Computed values

r2SCAN+rVV10 gives Ti2SnO6 in P42/mnm a lowest optical phonon frequency at Γ of -38 cm⁻¹ and a highest Γ-point phonon frequency including LO–TO splitting of 801 cm⁻¹.
r2SCAN+U+rVV10 predicts that copper monofluorophosphate (CuPO₃F) in P1̄, #2 has a maximum atomic magnetic moment μ_max of 0.77 Bohr magnetons, a Js of 0.00 T and a magnetic energy difference ΔE = E_other − EFM (lowest-energy other order) of -4 meV per magnetic atom.
r2SCAN gives the (110) facet of InGa₂N₃ in Cmc2₁, #36 a surface energy of 1.8 J/m^2.
HSE06 gives CsGeB3O7 in Pna21 a theoretical bandgap energy of 6.7 eV. Experimentally, it has a band gap of 5.76 eV.
r2SCAN, with independent particles predicts that Pt₂CuAl in P4/mmm, #123 has an imaginary refractive index k of the film at 365 nm of 2.64 and a refractive index n of the film at 365 nm of 2.05.
Ziman's formula (on r2SCAN's electron-phonon coupling, with PBEsol's spin-orbit correction) predicts that ScHf₄N₅ in I4/m, #87 has a temperature coefficient of the phonon-limited resistivity at 300 K (r2SCAN, with any spin-orbit correction) of 0.428 % per K.
r2SCAN gives CaPtGe in Pnma, #62 an E_f of -1.0 eV/atom.
r2SCAN predicts that the (101̄2) facet of MnCuGa in P6₃/mmc, #194 has a workfunction of 4.4 eV.
Boltzmann equation in the hybrid HSE06 gives Y₄NiMn₃O₁₂ in P1̄, #2 (temperature: 300) (remark: without scattering by spins, k-mesh untested) a mean phonon thermal conductivity at 300 K from Boltzmann transport with the HSE06 hybrid functional of 5.39 W/mK, a κL along the lowest-κ direction at 300 K (HSE06, BTE) of 4.87 W/mK and a lattice thermal conductivity anisotropy ratio κ_max/κ_min at 300 K (BTE, HSE06) of 1.21.
r2SCAN+rVV10 gives BaZnSbF in P4/nmm, #129 an αV/3 at 300 K (r2SCAN, full QHA) of 17.0 ppm/K, a fraction of the positive contribution to thermal expansion canceled by modes with negative Grüneisen parameters at 300 K (r2SCAN) of 0.00 % and an adiabatic temperature rise per unit pressure at 300 K from dispersion-corrected r2SCAN of 8.43 K/GPa.
r2SCAN gives BaHo₂O₄ in Pnma, #62 (remark: 4f moments left out) a magnetic moment per atom of 0.0 μB/atom.
r2SCAN+DMFT at 600 K with a fixed double counting, paramagnetic, with an assumed rate for phonons predicts that La₂Mn₂Co₁₅ in R3̄m, #166 has a ρ_DMFT(600 K) of 84 μΩ cm and a Seebeck coefficient S at T = 600 K from dynamical mean-field theory of 0.1 μV K⁻¹.
HSE06 predicts that InGeTe₃ in R3̄, #148 has a theoretical smallest direct band-gap energy Eg,dir of 1.23 eV and a theoretical SOC-corrected band gap of 0.94 eV.
r2SCAN gives the (110) surface of NbW4 in C2/m a surface energy of 3.6 J/m^2.
r2SCAN+rVV10 gives calcium arsenate (Ca₃(AsO₄)₂) in P2₁/c, #14 an average volume per atom of 15 Å³/atom.
r2SCAN predicts that NdCoGa₅ in P4/mmm, #123 has a λ⟨ω²⟩ (r2SCAN, with any SOC correction) of 88 meV² and an Allen-Dynes logarithmic average frequency ωln (r2SCAN, any SOC correction included) of 13.1 meV.
r2SCAN predicts that Sc5Se4 in I4/m (remark: the magnetic order is undecided) has a maximum atomic magnetic moment μ_max of 0.25 Bohr magnetons, a Js of 0.00 T, a magnitude of the spin polarisation of the Fermi-level density of states of 0.00 % and a magnetic energy difference ΔE = E_other − EFM (lowest-energy other order) of -2 meV per magnetic atom.
r2SCAN, intrinsic part, bands filled at 300 K predicts that ScTe₅ in Cmcm, #63 (remark: two meshes differ by 40) has a r²SCAN intrinsic SHC for a spin current polarized along its flow direction of 80 ħ/e S/cm.
r2SCAN predicts that Mn₂FeGa₃ in Cmce, #64 has a theoretical density of 7.58 g/cm^3, a decomposition energy (negative if stable) of 6 meV/atom, a cohesive energy of the solid of 3.47 eV/atom and a DOS at EF of 0.28 per eV per atom.
r2SCAN predicts that the (11-22) surface of SrAlSi in P-6m2 has a workfunction of 3.5 eV.
PBEsol gives Sc4GeTe3 in Cmmm a magnetic moment per atom of 0.0 μB/atom.
DD-RSH-CAM with spin-orbit coupling gives Rb₂HgSnS₄ in C2, #5 a theoretical DD-RSH-CAM direct–fundamental gap difference Eg,dir − Eg of 0.09 eV.
the bands' velocities (r2SCAN, with PBEsol's spin-orbit correction) gives Sc₆Sb₅Se in C2/m, #12 a ħω_p (r2SCAN, incl. any SOC correction) of 3.06 eV.
PBEsol+DMFT at 600 K with no U on the anions gives iron orthogermanate (Fe₂GeO₄) in Fd3̄m, #227 a threshold energy hν for an absorption coefficient of 5 per μm (insulator, DMFT) of 3.0 eV, a DMFT absorption coefficient at 633 nm of 0.8 per μm, a R(633 nm) from DMFT of 14 %, an energy gap of the paramagnetic state in the DFT+DMFT calculation of optical properties of 0.7 eV and a DMFT-calculated solar absorptivity of the insulator at a film thickness of 200 nm of 20 %. In the lab, it shows an optical gap of 2.3 eV (spinel, single crystal, approximate, optical absorption edge).